Task: estimate the r²SCAN with spin–orbit coupling result for YNiAl4 in Cmcm, No. 63 (r2SCAN-optimized geometry with lattice parameters a < c < b).
Answer: ⟨vF⟩ 6.45 ×10⁵ m/s

Q: What does r²SCAN with semicore states give for an O atom (bonded to 1 Ga and 3 Zn at 1.91 to 2.23 Å) in amorphous In-Ga-Zn-O (In:Ga:Zn = 1:3:6) (defect-free, melt-quenched sample 2) (remark: such values missed their lab check; a learned potential made the glass)?
A: The ¹⁷O quadrupole coupling constant (C_Q) is 1.50 MHz.

Q: What does RPBE//rev-vdW-DF2 give for the reaction CH2CHCCH* → CH2CHCC* + H* on Mo(321)?
A: The activation energy (Ea) relative to the adsorbed reactant state is 0.95 eV and the TS energy vs. gas-phase reactant is -2.73 eV.

Task: estimate the r²SCAN-D4//ωB97X-D3(BJ) result for the gas-phase dissociative ionization e⁻ + Sc(OMe)2 → Sc(OMe) + OCH3⁺ (rearranged) + 2 e⁻ (remark: not checked against measurements).
Answer: thermodynamic threshold (T = 0 K) 12.07 eV

Task: estimate the LAK on r²SCAN geometries result for an O atom (bonded to 1 In, 2 Ga and 1 Zn; 3.33 Å from the defect) at interstitial H (charge -1; as a hydroxyl; nearest metals Ga at 2.4 Å, In at 2.5 Å, In at 2.8 Å, In at 3.2 Å and Zn at 3.3 Å) in a-InGaZnO4 model prepared by cooling at 3 K/ps (remark: such values missed their lab check; a learned potential made the glass; it may ionize in a larger cell; metals trap two of the electrons, and in HSE06 such forms are almost never as stable as charge +1; includes a lasting rearrangement of the glass).
Answer: ¹⁷O quadrupole coupling constant (C_Q) -1.37 MHz

Q: What does r²SCAN molecular dynamics give for the Al knock-on in Al2O3 (aluminum(III) oxide) (α-Al2O3 structure type, 6 coordinating O atoms, supercell of 190 atoms at 0 K, launched along [0.57 0.43 -1 -0.31] with 39.1 eV of kinetic energy, 3° from the vector to a coordinating atom, O atom 1.9 Å ahead lying 0.1 Å off the recoil line, individual trajectory)?
A: The kinetic energy of the primary knock-on atom at 3.37 fs is 32.18 eV, the kinetic energy of the primary knock-on atom at 4.73 fs is 21.81 eV, the kinetic energy of the primary knock-on atom at 7.75 fs is 3.12 eV, the kinetic energy of the primary knock-on atom at 10.98 fs is 0.85 eV, the kinetic energy of the primary knock-on atom at 15.8 fs is 0.46 eV and the kinetic energy of the primary knock-on atom at 24.09 fs is 0.80 eV.

Q: What does B2GP-PLYP-D3(BJ)//ωB97X-D3(BJ) give for gaseous TaCl4(NHMe) (name: tetrachloro(methylamido)tantalum) (remark: not checked against measurements)?
A: The vertical IE is 10.07 eV, the AIE is 8.87 eV, the vertical first electron affinity is 1.77 eV, the EA (adiabatic) is 2.03 eV and the vertical photodetachment energy of the anion is 2.30 eV.

Q: What does r²SCAN+rVV10 with HSE06 band edges give for an interstitial Ti atom in molybdenite (moly disulfide) in P6_3/mmc, No. 194 (remark: a lower state may be missing; less sure for a partly filled d or f shell)?
A: The (+2/+1) charge transition level above the VBM is 1.18 eV and the (+2/+1) charge transition level below the CBM is 0.30 eV.

Q: What does RPBE give for germanium impurity at the CSL Σ5 (210)[001] symmetric tilt boundary in fcc copper (one segregated atom for every 0.86 nm² of boundary) (remark: only its sign in r2SCAN was checked against measurements)?
A: The free-surface minus interface segregation energy per solute atom (Rice-Wang, negative = embrittling), with the solute at its as-cleaved surface site is -0.37 eV.

Q: What does LAK give for Lu5Au2Te2 in Cmce, No. 64 (r2SCAN-relaxed structure, b < c < a) (remark: without dispersion, so weakly bound layers or chains may lie too far apart)?
A: The ballistic conductance per unit area across the (001) plane is 0.261 ×10¹⁵ S/m², the ballistic conductance per unit area across the (100) plane is 0.122 ×10¹⁵ S/m², the ballistic conductance per unit area across the (010) plane is 0.221 ×10¹⁵ S/m², the ballistic conductance per unit area across the (110) plane is 0.206 ×10¹⁵ S/m², the ballistic conductance per unit area across the (101) plane is 0.239 ×10¹⁵ S/m² and the ballistic conductance per unit area across the (011) plane is 0.235 ×10¹⁵ S/m².

Task: estimate the harmonic transition-state theory on rev-vdW-DF2 result for the dissociation step *WO(C2H4)Cl3 → *WOCl3 + *C2H4 on the (110) facet of W (remark: this method missed its lab check on barriers; the barrier may be far too high, as the path may not begin at the reactant's lowest pose; only an estimate, as no saddle converged).
Answer: log10 of the reverse rate constant in s⁻¹ at 300 °C, per site at unit coverages -4.3

Task: estimate the DFT (r2SCAN) result for a pair made of an interstitial H atom and an interstitial O atom in β-trisilicon tetranitride (overall spin moment 1 μB when the defect charge is -2, 0 μB when it is -3, metastable arrangement when it is -2) (remark: one charge is never the lowest (negative U); the pair isn't bound at some charges; such values missed their lab check).
Answer: FWHM at 0 K of the luminescence from electron capture by a centre of charge -2 0.81 eV

Task: estimate the r²SCAN+rVV10 result for Mn-substituted polar orthorhombic ZrO2 with Mn on 3.12% of cation sites and 1.56% of the O sites vacant to compensate it (zero external stress, random alloy modelled by one Zr31MnO63 SQS) (remark: not checked against measurements).
Answer: ε∞ (mean) 5.04

Q: What does DFT (r2SCAN) give for an interstitial Re atom in c-elemental silicon (M_tot = 0 μ_B at q = +1, M_tot = 1 μ_B at q = 0) (remark: this method missed its lab check)?
A: The (+1/0) charge transition level above the VBM is 0.49 eV and the (+1/0) charge transition level below the CBM is 0.28 eV.
Measurements on Si (Fd-3m) find a defect level below the conduction band of 0.35 eV (for Re, donor, probably interstitial) and a defect level below the conduction band of 0.35 eV (for Re, donor, interstitial, DLTS).

Q: What does PBEsol on HSE06 geometries give for N on C's site next to interstitial H in 4H-SiC in P63mc (4H polytype, charge +1, spin 1/2, on the quasi-cubic site of C, about Cs symmetry, nucleus: Si with 4 C at 1.88 to 1.91 Å and 1 H at 2.00 Å, 2.0 Å from the atom with the most spin) (remark: this charge is never the stable one)?
A: The ∫(ρ↑ − ρ↓) dV over the atom's Voronoi cell is 0.016 electrons.

Task: estimate the ωB97M-V//ωB97X-D3(BJ) result for the breakup of the free negative ion PtI2⁻ into PtI and I⁻ fragments (remark: not checked against measurements; unsure, as CCSD(T) disagrees).
Answer: reaction energy for dissociation at 0 K 2.99 eV

Task: estimate the transition-state theory on HSE06-D3(BJ)//r²SCAN+rVV10 result for the reaction O-H* + AlMe3 → O-AlMe2* + CH4 (AlMe3 = trimethylaluminium) at a full inhibitor layer of acetic acid (bound by AcOH + OH* → C2H3O2* + H2O; 3.4 per nm²) on OH-terminated amorphous SiO2 (4.1 OH nm⁻²) (cell footprint 1.45 nm², gas pressure set to 10 Pa) (remark: not checked against measurements; one patch of a glass that a learned potential made; the slab has a lower form; with estimated vibrations).
Answer: lg(r_net / s⁻¹) per site, competing pathways excluded, T = 150 °C -1.0, lg(r_net / s⁻¹) per site, competing pathways excluded, T = 250 °C -1.1 and lg(r_net / s⁻¹) per site, competing pathways excluded, T = 350 °C -1.1

Q: What does PBEsol on rescaled r²SCAN geometries give for the bound vacancy–hydrogen pair in Pt (platinum) in Fm-3m, No. 225 (equilibrium vacancies, 1 bar H2, compound formation excluded) (remark: not checked against measurements; run without spin, though r2SCAN would give the crystal moments)?
A: The log10 of the hydrogen solubility (atoms per host atom) at 100 °C is -11.5, the log10 of the hydrogen solubility (atoms per host atom) at 400 °C is -7.5 and the log10 of the hydrogen solubility (atoms per host atom) at 800 °C is -5.6.

Q: What does DFT (r2SCAN) give for H interstitial near SiO2 on polar-face 4H-SiC (4.1 Å into the amorphous SiO2 from interface 2, the C face, (000-1), of 4H-SiC against SiO2, bonded to 1 O at charge +1, bonded to 1 Si at charge -1) (remark: one site in one model; the same calculation in HSE06 missed its lab check)?
A: The effective correlation energy U (negative for negative-U behavior), charge state 0 is -1.52 eV.

Task: estimate the DFT (r2SCAN) result for monoclinic ZrO2, space group P21/c, with Ge substituted on 6.25% of the cation sublattice (in-plane cell vectors of the polar phase's (111) plane scaled by +2% biaxial strain, own orientation of lowest energy, one special quasi-random Zr30Ge2O64 cell) (remark: not checked against measurements; the polar phase is strongly distorted).
Answer: relative energy with respect to the ferroelectric Pca2_1 film 5.1 meV per formula unit

Task: estimate the B3LYP-D4/C-PCM result for the intermediate in the aqueous cleavage of the Si-N bond of Si(NH2)3-NH2 (a cluster model of silicon nitride) by water (helped by F⁻) (3 further explicit waters, etchant at 1 mol/L, associative path; at this point: adduct).
Answer: distance between the central Si and the leaving N 2.077 angstrom, new Si–O bond length 1.749 angstrom and ∠(new ligand–central atom–leaving group) 177 degrees

Task: estimate the B2GP-PLYP-D3(BJ)//ωB97X-D3(BJ) result for the electron-impact fragmentation of PCl2(SH) gas into the positive ion PCl2⁺ and the negative ion SH⁻ (remark: not checked against measurements).
Answer: thermodynamic threshold (T = 0 K) 8.98 eV

Q: What does r²SCAN on r²SCAN+rVV10 geometries give for one CH4 molecule in organosilicate glass (SiCOH) with CH2 as a quarter of its bridges (modelled as Si32C16O48H32) (at one cell's lowest site, centred 2.5 Å from the nearest atom of the undisturbed glass, closest contact H to H 2.32 Å) (remark: not checked against measurements; the glass is a bond-switching model)?
A: The incorporation energy relative to the isolated gas species (negative if bound) is -0.05 eV.

Task: estimate the scalar-relativistic r²SCAN result for an isolated pair of neutral Pd and Pb atoms (lowest electronic state found, head-on collision, by centre-of-mass energy) (remark: not checked against measurements).
Answer: internuclear separation at closest approach for E = 300 eV 1.013 angstrom, internuclear separation at closest approach for E = 1000 eV 0.759 angstrom and internuclear separation at closest approach for E = 3000 eV 0.557 angstrom

Q: What does HSE06 (relaxed in HSE06) give for substitutional hydrogen on an oxygen site, H_O, in amorphous indium gallium zinc oxide (In:Ga:Zn = 1:4:1) (remark: a learned potential made the glass; not checked against measurements)?
A: The standard deviation over sites of the reaction energy per H for filling the vacancy from H2 gas, charge state 0 empty and +1 filled, Fermi level at the CBM is 0.38 eV and the standard deviation over sites of the reaction energy per H for filling the vacancy from H2 gas, charge state +2 empty and +1 filled, Fermi level at the CBM is 0.41 eV.

Task: estimate the r²SCAN+rVV10 result for a CoAl/HfO2/CoAl capacitor (polar Pca2_1 (001) film, (110) electrodes, short-circuited) (8 cation planes thick, CsCl-type CoAl strained to fit the film, abrupt single-domain model, polarization counted from cubic fluorite, at the interface that the polarization points away from) (remark: not checked against measurements; the electrode is strained by up to 7.3%).
Answer: 2D density of O(film)···Al(electrode) close contacts 10.2 per nm², d_min(O_film–Al_electrode) 1.86 angstrom, average O(film)–Al(electrode) contact distance 1.92 angstrom, 2D density of O(film)···Co(electrode) close contacts 7.6 per nm², d_min(O_film–Co_electrode) 1.93 angstrom and average O(film)–Co(electrode) contact distance 1.99 angstrom

Task: estimate the scalar-relativistic r²SCAN result for an isolated pair of neutral B and Br atoms (lowest electronic state found, relative to the separate atoms) (remark: not checked against measurements).
Answer: potential energy of interaction with the atoms 0.4 Å apart 755.9 eV, potential energy of interaction with the atoms 0.45 Å apart 545.6 eV, potential energy of interaction with the atoms 0.5 Å apart 401.6 eV, potential energy of interaction with the atoms 0.6 Å apart 231.6 eV, potential energy of interaction with the atoms 0.7 Å apart 143.3 eV and potential energy of interaction with the atoms 0.8 Å apart 91.58 eV

Task: estimate the r²SCAN+rVV10 result for one CO molecule in BPSG with an atomic ratio B:P:Si = 3:2:14 (modeled as Si28B6P4O75) (diffusion bottleneck of a single cell, in an Si7B2O9 ring, centered 2.34 Å from the closest atom of the guest-free glass, closest contact d(C–O) = 2.61 Å) (remark: not checked against measurements; the glass is a bond-switching model).
Answer: overall permeation barrier along the optimal minimum-energy path (MEP) through the glass, referenced to the isolated gas species 0.42 eV, migration barrier from the lowest-energy site to the highest saddle point on the most favorable path through the glass 0.73 eV and zero-point contribution to the permeation barrier 0.05 eV

Task: estimate the rev-vdW-DF2 result for the band of the antisymmetric Si-Cl stretch of Cl bonded to Si (one mode per cell) at the reacting site after the step SiH2Cl2(g) → SiHCl2* + H* (at the two atoms of one dimer (bare Si and bare Si)) on clean Si0.25Ge0.75(001)-2×1 (2.5 nm² cell) (remark: the product may have lower forms).
Answer: mean internuclear distance r of the bonds taking part in the stretch 2.076 angstrom

Task: estimate the DFT (r2SCAN) result for O_i defect in amorphous In-Ga-Zn oxide, cation ratio In:Ga:Zn = 1:1:2 (charge 0, as a peroxide ion, with O bonded to Zn at 1.96 Å, In at 2.16 Å, and O bonded to Zn at 2.00 Å, Zn at 2.25 Å) (remark: a learned potential made the glass).
Answer: O–O bond distance 1.479 angstrom, largest harmonic vibrational wavenumber with only the defect atoms free to move 883 cm⁻¹ and Bader charge averaged over those O atoms -0.70 e

Q: What does HSE06 (relaxed in HSE06) give for O interstitial in amorphous In-Ga-O (In:Ga = 3:1) (site with a peroxo group for q = 0, binding Ga (1.90 Å) and two In (2.24, 2.45 Å) through one O, and two In (2.18, 2.28 Å) through the other) (remark: a learned potential made the glass; not checked against measurements, and a related check on crystals missed; one site in one model)?
A: The effective correlation energy U is -1.26 eV.

Q: What does rev-vdW-DF2//r²SCAN+rVV10 give for the reaction Ru(tmm)(CO)3 → Ru(tmm)(CO)2* + CO* (Ru(tmm)(CO)3 = tricarbonyl(trimethylenemethane)ruthenium) at a full inhibitor layer of C6H6 (bound by C6H6 → C6H6*; 2.5 per nm²), less one molecule per cell, on bare Ru(0001) (1.57 nm² cell) (remark: not checked against measurements)?
A: The ETS − E(separated reactants) is -3.43 eV, the activation barrier relative to the adsorbed state is 0.07 eV, the change in transition-state energy on inhibition, inhibited minus uninhibited, most favourable site on each surface is -0.09 eV and the reaction energy to the adsorbed products, relative to the separated reactants is -3.85 eV.